DFT results

Y2MnFeO6 (space group P-6m2)
functional: r2SCAN meta-GGA
remark: not the ground state; doubtful: it includes the strain energy of another functional's geometry
formation energy: -2.9 eV per atom